Computed values

Within r2SCAN, a Ga atom (bonded to 5 O; 3.71 Å from the defect) at an O vacancy holding one H (charge +1; as H on metal; the missing O was bonded to 3 Ga; nearest metals Ga at 1.7 Å, Ga at 1.9 Å, Ga at 2.8 Å, Ga at 2.9 Å and Ga at 3.2 Å) in amorphous Ga2O3 (remark: such values missed their lab check; a learned potential made the glass) is found to have a gallium-71 quadrupolar coupling C_Q of 17.8 MHz and a η (EFG) of 0.33.
Within HSE06 on r2SCAN geometries, a Ga atom (bonded to 4 O at 1.79 to 1.88 Å) in amorphous In-Ga-O with In:Ga = 1:5 (undefected host, quenched structure no. 3) (remark: such values missed their lab check; a learned potential made the glass) is found to have a gallium-71 quadrupolar coupling C_Q of -13.6 MHz.
Within HSE06 on r2SCAN geometries, a Ga atom (bonded to 6 O; 2.73 Å from the defect) at interstitial H (charge +1; as a hydroxyl; nearest metals Ga at 2.3 Å, Ga at 2.3 Å, Zn at 2.4 Å, Ga at 2.7 Å and Zn at 3.0 Å) in amorphous Ga-Zn-O with Ga:Zn = 1:1 (remark: such values missed their lab check; a learned potential made the glass; includes a lasting rearrangement of the glass) is found to have a gallium-71 quadrupolar coupling C_Q of 10.2 MHz.
A Ga atom (bonded to 6 O; 3.63 Å from the defect) at interstitial H (charge +1; as a hydroxyl; nearest metals Ga at 2.3 Å, Zn at 2.4 Å, Zn at 2.4 Å, Ga at 2.7 Å and Ga at 3.0 Å) in amorphous In-Ga-Zn oxide (In:Ga:Zn = 1:4:1) was studied in LAK on r2SCAN geometries (remark: such values missed their lab check; a learned potential made the glass), where its gallium-71 quadrupolar coupling C_Q equals 8.4 MHz.